crystal	symmetry	method	mass density [g/cm³]	cohesion energy [eV atom⁻¹]
RbCoTe₂	P-3m1	DFT (r2SCAN)	5.97	2.96